At the HISS level, a Li-on-Al substitution in corundum (Al2O3) (μ_tot(q = -1) = 1 μB, μ_tot(q = -2) = 0 μB) (remark: such values missed their lab check) shows a vertical emission energy for radiative electron capture at charge state -1 of 5.74 eV, an optical ionization energy (vertical) for electron detrapping from charge -2 of 8.98 eV, a vertical photoluminescence energy for hole capture at charge -2 of 0.46 eV and a Franck-Condon photoionization energy for hole release from charge -1 of 3.71 eV.